Simulation summary

Within MACE-MPA-0 (machine-learned potential), chalcopyrite ZnSnP2 in I-42d is found to have an E_form of -0.21 eV per atom. When ZnSnP2 (I-42d) is measured, the formation enthalpy is -86.6 kJ/mol.
Within PET-MAD-S 1.6 (machine-learned potential), HgSiN₂ in P3m1 (pressurized to 5 GPa) is found to have an average volume per atom of 11.9 Å³ per atom.
Within AM05, ZnSiN₂ in P3m1 (-1.2% isotropic strain within the (0001) plane) is found to have a total energy per atom referenced to zero strain of 4.354 meV/atom and a half-trace of the in-plane stress tensor (compression negative) of -5.012 GPa.
Within LDA, InB₅N₃P₃ in P-6m2 (remark: doubtful: it includes the strain energy of another functional's geometry) is found to have an E_form of 0.39 eV per atom.